Compound; Space group; Theory; Electron effective mass [m0]
Sr3In2Cl8; C2/m, #12; r2SCAN+rVV10; 0.64
C26H30N4S4; P-1; r2SCAN+rVV10; 4.30
dolomite (CaMg(CO3)2); -; r2SCAN; 2.00
GdCrOS2; C2/m; r2SCAN; 2.10
CsMn2GeCl8; P-3; r2SCAN+U+rVV10; 0.87
NaTl2RhCl6; Fm-3m, #225; r2SCAN+rVV10; 0.79
RbPb2NpBr8; P2/m, #10; r2SCAN+rVV10; 17.00
C11H16Cl3N5Pd; P-1, #2; r2SCAN+rVV10; 2.90
RhAsTe; P213; r2SCAN; 1.40
CaPbSiO5; C2/c, #15; r2SCAN; 0.56
RbTl2MnCl5; I4/mcm, #140; r2SCAN+U+rVV10; 0.85
CuMgF5; C2/c; r2SCAN; 6.80
CsK2Na3Br6; C2/m, #12; r2SCAN+rVV10; 0.37
Li2NiH6; Fm-3m, #225; r2SCAN; 0.47
C2H6O6Zn; P21/c; r2SCAN+rVV10; 4.30
Ca2GeO4; P2_1/c, #14; r2SCAN; 0.46
SrFe3Cr9O19; P6_3/mmc, #194; r2SCAN+U; 5.60
RbAgCuBr6; Cm, #8; r2SCAN+rVV10; 1.20
InGa2TiBr6; P-1; r2SCAN+U+rVV10; 2.90
FrCmSe2; R-3m, #166; r2SCAN+rVV10; 0.52
LiSbBr4; P2/m, #10; r2SCAN+rVV10; 0.51
C6H10Cl2N2O; P-1, #2; r2SCAN+rVV10; 4.00
NaPbVO4; P2_1/m, #11; r2SCAN+rVV10; 2.30
HgThF6; Fm-3m, #225; r2SCAN; 1.20
beta-TiBr3; P6_3/mcm, #193; r2SCAN+U+rVV10; 6.90
Tc2O2F3; C2/c, #15; r2SCAN; 4.50
Rb2BaCeS4; Imma, #74; r2SCAN+rVV10; 23.00
black orthorhombic CsPbI3; -; r2SCAN+rVV10; 0.36
C4H5CdN3O6; P21/c; r2SCAN+rVV10; 14.00
TlOsO3; R-3, #148; r2SCAN+rVV10; 5.70
SrPbZn2F8; I-4, #82; r2SCAN; 1.10
C11H15LaO10; P-1; r2SCAN+rVV10; 8.60